Calculated properties

Q: What does DFT (PBEsol) give for lithium at an interstitial site (Liᵢ) in monoclinic gallia (in the q = +1 charge state)?
A: The d_NN(Li–Ga) is 2.31 angstrom, the spring constant for stretching between lithium and the closest gallium atom is 4.5 eV/Å², the 2nd shortest Li-Ga interatomic distance around Li is 2.39 angstrom and the Li–Ga stretching force constant for the 2nd nearest Ga atom is 3.8 eV/Å².